Simulation summary

According to GGA-PBEsol, the band of the bend of SiH bonded to two Cl and Ge (the higher in wavenumber of 2 such; one mode per cell) at the reacting site after the step SiH2Cl2(g) → SiHCl2* + H* (at neighbouring atoms of two dimers in one row (bare Ge and bare Ge)) on pristine Si(001)(2×1) (cell covering 2.4 square nanometres) (remark: the product may have lower forms) has a harm. freq. of 733 cm⁻¹.

At the r2SCAN+rVV10 level, the band of the Si-O stretch of O bonded to Hf and Si (mixed with the symmetric Hf-O stretch of O bonded to Hf and Si; the higher in wavenumber of 2 such; one mode per cell) at the reacting site after the step Hf-O-H* + SiCl4 → Hf-O-SiCl3* + HCl (earlier: HfCl4 binds at O-H and loses Cl as HCl, then H2O replaces the grafted group's Cl with OH, releasing HCl (three times)) on α-cristobalite SiO2(101) slab bearing 4.9 single silanols (≡Si-OH) per square nanometer of surface (cell covering 1.6 square nanometres) (remark: such values missed their lab check in r2SCAN+rVV10; the product may have lower forms) shows a harm. freq. of 1071 cm⁻¹ and a harmonic vibrational frequency upon H-to-D isotopic substitution of 1066 cm⁻¹.